DFT results

| Formula | Symmetry | Case | Functional | Result | experiment |
|---|---|---|---|---|---|
| tetragonal HgCdTe2 | P-4m2 | at 4 gigapascals | PBEsol | lattice parameter a 4.488 angstrom; unit-cell parameter c 6.314 angstrom; theoretical density 7.418 g/cm3; mean nearest-neighbor separation 2.741 angstrom; shortest Hg–X distance (X in the first shell) 2.749 angstrom; longest Hg–neighbour distance in the first coordination sphere 2.749 angstrom | - |
| rhombohedral Al4C2Ge | R3m | at 6 gigapascals | PBE | lattice parameter a 3.177 angstrom; unit-cell parameter c 33.15 angstrom; theoretical density 3.518 g/cm3; mean nearest-neighbor separation 2.101 angstrom; shortest C–X distance (X in the first shell) 1.864 angstrom; longest C–neighbour distance in the first coordination sphere 2.103 angstrom | - |
| Zn2SnSiO6 | R3 | +1.2% biaxial strain in the (0001) plane | PBEsol | lattice parameter a 5.139 angstrom; unit-cell parameter c 13.57 angstrom; theoretical density 5.997 g/cm3; mean nearest-neighbor separation 1.885 angstrom; shortest Zn–X distance (X in the first shell) 1.983 angstrom; longest Zn–neighbour distance in the first coordination sphere 2.252 angstrom | - |
| SnZnSi2O6 | C2/c | - | r²SCAN | lattice parameter a 10.83 angstrom; lattice parameter b 9.611 angstrom; unit-cell parameter c 5.440 angstrom; theoretical density 4.200 g/cm3; mean nearest-neighbor separation 1.707 angstrom; β (conventional cell) 110.1 ° | - |
| wurtzite MgTe | P63mc | - | PBE | lattice parameter a 4.609 angstrom; unit-cell parameter c 7.500 angstrom; theoretical density 3.657 g/cm3; mean nearest-neighbor separation 2.817 angstrom; shortest Te–X distance (X in the first shell) 2.817 angstrom; longest Te–neighbour distance in the first coordination sphere 2.823 angstrom | a = 4.52, c = 7.33 Å (wurtzite), density = 3.86 g/cm³ (hexagonal) |
| tetragonal VO2 (vanadium dioxide) | I4/m | - | PBE | lattice parameter a 10.15 angstrom; unit-cell parameter c 2.859 angstrom; theoretical density 3.743 g/cm3; mean nearest-neighbor separation 1.858 angstrom; shortest V nearest-neighbor distance 1.842 angstrom | a = 8.476, c = 3.824 Å (VO2 (A_H)); VO2 (P21/c): density = 4.65 g/cm³ (specific gravity) |
| orthorhombic Sn6S5Se | Amm2 | at 2 gigapascals | PBEsol | lattice parameter a 12.08 angstrom; lattice parameter b 4.028 angstrom; unit-cell parameter c 11.11 angstrom; theoretical density 5.844 g/cm3; mean nearest-neighbor separation 2.607 angstrom; shortest Se–X distance (X in the first shell) 2.718 angstrom | - |
| tetragonal FeZnO2 | P4/mmm | - | PBEsol | lattice parameter a 2.983 angstrom; unit-cell parameter c 4.382 angstrom; theoretical density 6.526 g/cm3; mean nearest-neighbor separation 2.109 angstrom | - |
| Pt3Ni3GeSi2 | I-4m2 | - | PBEsol | lattice parameter a 3.776 angstrom; unit-cell parameter c 17.92 angstrom; theoretical density 11.57 g/cm3; mean nearest-neighbor separation 2.375 angstrom; shortest Si–X distance (X in the first shell) 2.347 angstrom; longest Si–neighbour distance in the first coordination sphere 2.386 angstrom | - |
| tetragonal Al2Mn3La3C2 | P-4m2 | at 4 gigapascals | PBEsol | lattice parameter a 4.433 angstrom; unit-cell parameter c 9.164 angstrom; theoretical density 6.080 g/cm3; mean nearest-neighbor separation 2.301 angstrom; shortest Mn–X distance (X in the first shell) 1.797 angstrom; longest Mn–neighbour distance in the first coordination sphere 2.232 angstrom | - |
| rhombohedral GeSn3C4 | R3m | at 15 gigapascals | PBEsol | lattice parameter a 3.049 angstrom; unit-cell parameter c 40.01 angstrom; theoretical density 7.373 g/cm3; mean nearest-neighbor separation 1.970 angstrom; mean first-shell distance at the Sn site 2.095 angstrom | - |
| trigonal ZnCdTe2 | P3m1 | at 3 gigapascals | PBEsol | lattice parameter a 4.328 angstrom; unit-cell parameter c 7.208 angstrom; theoretical density 6.148 g/cm3; mean nearest-neighbor separation 2.630 angstrom; shortest Cd–X distance (X in the first shell) 2.728 angstrom; longest Cd–neighbour distance in the first coordination sphere 2.743 angstrom | - |
| HfSn3S8 | R-3m | - | PBE | lattice parameter a 7.465 angstrom; unit-cell parameter c 18.11 angstrom; theoretical density 4.510 g/cm3; mean nearest-neighbor separation 2.585 angstrom; shortest Hf–X distance (X in the first shell) 2.577 angstrom; longest Hf–neighbour distance in the first coordination sphere 2.577 angstrom | - |
| rhombohedral Ga8P3NAs4 | R3m | biaxial ε∥ = -0.75%, (0001) plane | PBEsol | lattice parameter a 7.623 angstrom; unit-cell parameter c 18.94 angstrom; theoretical density 5.039 g/cm3; mean nearest-neighbor separation 2.257 angstrom; shortest As–X distance (X in the first shell) 2.368 angstrom; longest As–neighbour distance in the first coordination sphere 2.475 angstrom | - |
| monoclinic SnCu2Ag | Pm | - | r²SCAN | lattice parameter a 4.866 angstrom; lattice parameter b 4.402 angstrom; unit-cell parameter c 5.897 angstrom; theoretical density 9.298 g/cm3; mean nearest-neighbor separation 2.676 angstrom; β (conventional cell) 90.49 ° | - |
| orthorhombic Zr2SnHfO6S2 | Fmm2 | - | PBEsol | lattice parameter a 7.254 angstrom; lattice parameter b 7.524 angstrom; unit-cell parameter c 12.71 angstrom; theoretical density 6.125 g/cm3; mean nearest-neighbor separation 2.078 angstrom | - |
| rhombohedral ScLu2YO6 | R3 | biaxial ε∥ = -1%, (11-20) plane | r²SCAN | lattice parameter a 5.619 angstrom; unit-cell parameter c 15.31 angstrom; theoretical density 6.845 g/cm3; mean nearest-neighbor separation 2.141 angstrom; shortest Y–X distance (X in the first shell) 2.175 angstrom; longest Y–neighbour distance in the first coordination sphere 2.445 angstrom | - |
| fcc Ir | Fm-3m | - | PBE | lattice parameter a 3.872 angstrom; theoretical density 21.99 g/cm3; mean nearest-neighbor separation 2.738 angstrom; shortest Ir nearest-neighbor distance 2.738 angstrom | a = 3.839 Å (fcc, synthetic), density = 22.5 g/cm³ (given as specific gravity) |
| Zr3WRu2Si3 | Amm2 | - | PBEsol | lattice parameter a 3.498 angstrom; lattice parameter b 11.78 angstrom; unit-cell parameter c 6.911 angstrom; theoretical density 8.674 g/cm3; mean nearest-neighbor separation 2.565 angstrom; shortest Ru–X distance (X in the first shell) 2.420 angstrom | - |
| tetragonal IrO2 (iridium dioxide) | P42/mnm | biaxial ε∥ = -1.5%, (001) plane | PBEsol | lattice parameter a 4.417 angstrom; unit-cell parameter c 3.196 angstrom; theoretical density 11.94 g/cm3; mean nearest-neighbor separation 1.941 angstrom; shortest Ir–X distance (X in the first shell) 1.941 angstrom; longest Ir–neighbour distance in the first coordination sphere 1.988 angstrom | unstrained IrO2 (P42/mnm): density = 11.7 g/cm³; unstrained IrO2 (rutile, P42/mnm): a = 4.49, c = 3.14 Å |
| trigonal SiGe | P3m1 | - | PBEsol | lattice parameter a 3.914 angstrom; unit-cell parameter c 12.92 angstrom; theoretical density 3.903 g/cm3; mean nearest-neighbor separation 2.392 angstrom; shortest Ge–X distance (X in the first shell) 2.401 angstrom; longest Ge–neighbour distance in the first coordination sphere 2.463 angstrom | - |
| cubic perovskite rubidium manganese trifluoride | - | - | LDA | lattice parameter a 4.138 angstrom; theoretical density 4.625 g/cm3; mean nearest-neighbor separation 2.241 angstrom | a = 4.25 Å (cubic, X-ray diffraction), density = 4.32 g/cm³ (perovskite) |
| AlBN2 | R3m | +1% biaxial strain in the (0001) plane | PBE | lattice parameter a 2.895 angstrom; unit-cell parameter c 14.03 angstrom; theoretical density 3.221 g/cm3; mean nearest-neighbor separation 1.656 angstrom; shortest Al–X distance (X in the first shell) 1.824 angstrom; longest Al–neighbour distance in the first coordination sphere 1.888 angstrom | - |
| tetragonal TiZrBa2O6 | P4mm | - | PBE | lattice parameter a 4.151 angstrom; unit-cell parameter c 8.245 angstrom; theoretical density 5.957 g/cm3; mean nearest-neighbor separation 2.196 angstrom; shortest Zr–X distance (X in the first shell) 2.076 angstrom; longest Zr–neighbour distance in the first coordination sphere 2.203 angstrom | - |
| orthorhombic Al2GaAsSb2 | Imm2 | at 6 gigapascals | PBEsol | lattice parameter a 4.123 angstrom; lattice parameter b 12.36 angstrom; unit-cell parameter c 5.818 angstrom; theoretical density 4.952 g/cm3; mean nearest-neighbor separation 2.460 angstrom; shortest Sb–X distance (X in the first shell) 2.569 angstrom | - |
| orthorhombic GaVScAs | Pmn21 | at 12 gigapascals | PBEsol | lattice parameter a 3.636 angstrom; lattice parameter b 6.502 angstrom; unit-cell parameter c 5.026 angstrom; theoretical density 6.724 g/cm3; mean nearest-neighbor separation 2.492 angstrom; shortest As–X distance (X in the first shell) 2.486 angstrom | - |
| tetragonal CdMg2PI2Cl | P4/mmm | uniaxial strain ε = +1% along [001] | PBE | lattice parameter a 5.670 angstrom; unit-cell parameter c 5.909 angstrom; theoretical density 4.207 g/cm3; mean nearest-neighbor separation 2.835 angstrom; shortest Cl–X distance (X in the first shell) 2.835 angstrom; longest Cl–neighbour distance in the first coordination sphere 2.835 angstrom | - |
| Sr6V3MnO14 | Amm2 | - | PBE+U | lattice parameter a 5.609 angstrom; lattice parameter b 5.609 angstrom; unit-cell parameter c 20.02 angstrom | - |
| rhombohedral InZnScO4 | R3m | biaxial ε∥ = +1.5%, (0001) plane | PBEsol | lattice parameter a 3.452 angstrom; unit-cell parameter c 26.08 angstrom; theoretical density 5.354 g/cm3; mean nearest-neighbor separation 2.040 angstrom; shortest In–X distance (X in the first shell) 2.219 angstrom; longest In–neighbour distance in the first coordination sphere 2.252 angstrom | - |
| rhombohedral Cd5S2SeTe2 | R3m | biaxial ε∥ = -1%, (0001) plane | PBEsol | lattice parameter a 4.300 angstrom; unit-cell parameter c 53.83 angstrom; theoretical density 5.550 g/cm3; mean nearest-neighbor separation 2.618 angstrom; shortest Cd–X distance (X in the first shell) 2.526 angstrom; longest Cd–neighbour distance in the first coordination sphere 2.811 angstrom | - |
| hexagonal WSeTe | P63mc | biaxial ε∥ = -0.75%, (0001) plane | PBE+D3(BJ) | lattice parameter a 3.362 angstrom; unit-cell parameter c 13.28 angstrom; theoretical density 9.977 g/cm3; mean nearest-neighbor separation 2.598 angstrom; shortest W–X distance (X in the first shell) 2.540 angstrom; longest W–neighbour distance in the first coordination sphere 2.714 angstrom | - |
| rhombohedral Ni2CoFe | R-3m | biaxial ε∥ = -1%, (0001) plane | PBEsol | lattice parameter a 2.433 angstrom; unit-cell parameter c 24.40 angstrom; theoretical density 9.246 g/cm3; mean nearest-neighbor separation 2.433 angstrom; shortest Ni–X distance (X in the first shell) 2.433 angstrom; longest Ni–neighbour distance in the first coordination sphere 2.483 angstrom | - |